At the PET-OMat-S (machine-learned potential) level, a (10-10) slab of Pt-Ni compound Pt5Ni [#189] (12.2 Å slab) shows an E_surf of 1.87 J m-2.
According to PET-OMat-S (machine-learned potential), the (0001) surface of Pd2Ag7 [P-31m] (20.8 Å film) has an E_surf of 0.75 J m-2.